crystal & symmetry & case & method & result \\
\hline
CdZnSSe & P3m1 & - & DFT (PBE) & cell length a 4.106 Å; lattice constant c 13.59 Å \\
Ge$_3$Si$_4$ & No. 1 & neutral antisite silicon on the germanium sublattice (site 1 of 6), 28-site supercell & r2SCAN meta-GGA & avg. 1NN radial relaxation around the defect (+ outward, − inward) -0.036 Å; maximum change in position of a host atom 0.039 Å \\
ordered Ta$_{0.4}$Nb$_{0.6}$N & No. 5 & - & PET-OMat-S (machine-learned potential) & E$_f$ -1.17 eV atom⁻¹ \\
Sn & P63/mmc & (0001) surface, 3.8 Å film, hydrogen-capped & DFT (PBE) & electron affinity 4.50 eV \\